We ran GGA-PBEsol on PbTiO3 perovskite ((001) film at +2% biaxial strain, space group Amm2, pseudocubic axes a ≤ b, single domain at 0 K and fixed strain) (remark: the same calculation in r2SCAN+rVV10 missed its lab check; the cell is polar, so this may be a frozen ferroelectric's response) and found that its lowest principal static k-value is 25.4, its second-largest eigenvalue of the total (electronic + ionic) dielectric tensor is 121 and its maximum principal static relative permittivity is 338.

We ran TASK on r2SCAN geometries on InP (F-43m) with Cd on 3.7% of the In sites (7.3×10²⁰ cm⁻³) (periodic array of neutral dopants, at the undoped r2SCAN+rVV10 lattice, no spin-orbit coupling) (remark: the same calculation in HSE06 missed its lab check) and found that its calculated host band gap change from the same number of free holes alone (jellium countercharge, no dopant atoms) is 0.017 eV, its increase in the optical gap ΔEg,opt (undoped host, equal hole density in jellium) is 0.385 eV, its optical effective mass of the undoped host with the same number of holes in a jellium background is 0.503 m_0 and its unscreened plasma frequency ħω_p (undoped host, same hole density, compensating jellium) is 1.41 eV.

We ran r2SCAN meta-GGA on F on C's site next to P on Si's site in 4H-SiC [P63mc] (4H polytype, charge +2, on the C site with 4 Si at 1.89 Å and the Si site with 4 C at 1.89 to 1.90 Å, atom: F with 2 Si at 1.83 to 1.84 Å, part of the defect) and found that its QTAIM atomic charge of F in the ground state is -0.98 e.

When thermal atomic layer deposition of Al3Ti from Ti(C6H6)2, followed by AlI3 and then H2, on the Al-terminated Al3Ti(110) surface (doses: 10 Pa for 2 s then 100 Pa for 10 s then 100 Pa for 10 s, with 5 s purges) is calculated with a mean-field microkinetic model on r2SCAN+rVV10//rev-vdW-DF2 (worse than guessing on published processes) (remark: this model missed its lab check; the model has no sink for the precursor's carbon, so any that stays limits growth; no growth of Al3Ti, with solid TiC favoured; that may be false, as this functional puts deposition too far uphill; not yet steady; the lack of growth may be false, as a ligand can't leave in the model), the net GPC (Al, 300 °C) is -0.018 atoms/nm² and the net GPC (Ti, 300 °C) is -0.0061 atoms/nm².

When tetrakis(dimethylamido)hafnium adsorbed on a full inhibitor layer of aniline (bound by aniline + OH* → C6H6N* + H2O; 2.7 per nm²), less one molecule per cell, on amorphous MoO3, OH coverage 4.1 nm⁻² (native MoOx model) (A = 1.46 nm², P = 10 Pa) is calculated with transition-state theory on rev-vdW-DF2//r2SCAN+rVV10 (remark: not checked against measurements; one patch of a glass that a learned potential made; with estimated vibrations), the base-10 logarithm of the equilibrium fractional coverage of the intact adsorbate at 250 °C, without reactions is -3.4.

We ran r2SCAN meta-GGA on an O atom (bonded to 1 In and 3 Zn; 3.26 Å from the defect) at an O vacancy (charge +2; the missing O was bonded to 1 In and 3 Zn; nearest metals Zn at 2.0 Å, In at 2.3 Å, Zn at 2.4 Å, Zn at 2.5 Å and In at 3.6 Å) in amorphous phase of In-Ga-Zn-O with 5:1:6 cation stoichiometry (remark: not checked against measurements; a learned potential made the glass; without the cell's charged background, about 0.2 eV higher per unit of positive charge; with the core hole its sign may differ) and found that its initial-state oxygen 1s core-electron binding energy minus its mean value in the film without defects is 0.47 eV and its initial-state O 1s core-level binding energy shift relative to the same atom in the defect-free structure is 0.15 eV.

When atomic F adsorbed on bare wurtzite ZnO(10-10) (adsorbate density 0.75 nm^-2) is calculated with r2SCAN+rVV10 (remark: not checked against measurements; a self-trapped state could be lower; the gap nearly closes, so it's sensitive to the cell and method), the adsorption energy, defined as E(adsorbate/surface) − E(surface) − E(free adsorbate) is -2.88 eV and the adsorption energy relative to ½ F2 is -2.01 eV.

We ran r2SCAN meta-GGA on cubic gallium(III) arsenide [#216] (constant hydrostatic P = −2 GPa, tension ∥ [100], other σij relaxed, σ and ε referenced to the state under P alone) and found that its transverse strain ε_[010] under an applied tensile strain of 1% is -0.3 %, its transverse strain ε_[010] under an applied tensile strain of 2.5% is -0.7 %, its transverse strain ε_[010] under an applied tensile strain of 5% is -1.2 %, its transverse strain ε_[010] under an applied tensile strain of 7.5% is -1.7 %, its transverse strain ε_[010] under an applied tensile strain of 10% is -2.1 % and its transverse strain ε_[010] under an applied tensile strain of 12.5% is -2.5 %.